Simulation summary

amorphous indium gallium zinc oxide with an atomic ratio of In:Ga:Zn = 3:1:2, Zn atom (neighbours O at 1.85, 1.89 and 1.96 Å; nearest metal Zn at 2.98 Å; 2.19 Å from the defect) at an O vacancy (charge +2; the missing O was bonded to 1 In and 2 Zn; nearest metals Zn at 2.2 Å, In at 2.6 Å, Zn at 2.9 Å, Zn at 3.2 Å and In at 3.2 Å) | HSE06 on r2SCAN geometries (remark: such values missed their lab check; a learned potential made the glass) | quadrupole coupling C_Q of ⁶⁷Zn 55.0 MHz | field-gradient asymmetry η 0.34
amorphous indium gallium zinc oxide with an atomic ratio of In:Ga:Zn = 1:1:4, Zn atom (bonded to 4 O at 1.90 to 2.10 Å) (the higher in coupling of 2 such), melt-quench model no. 2, without defects | r2SCAN with semicore states (remark: such values missed their lab check; a learned potential made the glass) | quadrupole coupling C_Q of ⁶⁷Zn 30.7 MHz
amorphous InGaZnO4 (cooled at 270 K/ps), Zn atom (with a share of the trapped electrons; neighbours O at 1.91, 1.94 and 1.94 Å; nearest metal Zn at 2.42 Å; 3.64 Å from the defect) at interstitial H (charge -1; as a hydroxyl; nearest metals In at 2.7 Å, In at 2.8 Å, Ga at 3.2 Å, In at 3.5 Å and Zn at 3.5 Å) | LAK on r2SCAN geometries (remark: such values missed their lab check; a learned potential made the glass; it may ionize in a larger cell; metals trap two of the electrons, and in HSE06 such forms are almost never as stable as charge +1; the sign means little, as η is near 1) | quadrupole coupling C_Q of ⁶⁷Zn 9.4 MHz | field-gradient asymmetry η 0.96
amorphous In-Zn-O with In:Zn = 1:1, Zn atom (bonded to 5 O at 1.97 to 2.26 Å), melt-quench model no. 4, without defects | LAK on r2SCAN geometries (remark: such values missed their lab check; a learned potential made the glass) | quadrupole coupling C_Q of ⁶⁷Zn 29.0 MHz
amorphous In-Zn-O with In:Zn = 1:3, Zn atom (neighbours O at 1.93, 2.00, 2.03 and 2.08 Å; nearest metal Zn at 2.78 Å; 2.78 Å from the defect) at interstitial H (charge +1; as a hydroxyl; nearest metals Zn at 2.3 Å, In at 2.5 Å, Zn at 2.7 Å, Zn at 2.7 Å and Zn at 2.8 Å) | r2SCAN (remark: such values missed their lab check; a learned potential made the glass; includes a lasting rearrangement of the glass) | quadrupole coupling C_Q of ⁶⁷Zn -22.4 MHz | field-gradient asymmetry η 0.32
amorphous indium gallium zinc oxide with an atomic ratio of In:Ga:Zn = 1:3:6, Zn atom (bonded to 4 O at 1.93 to 2.07 Å), melt-quench model no. 4, without defects | r2SCAN with semicore states (remark: such values missed their lab check; a learned potential made the glass) | quadrupole coupling C_Q of ⁶⁷Zn 15.7 MHz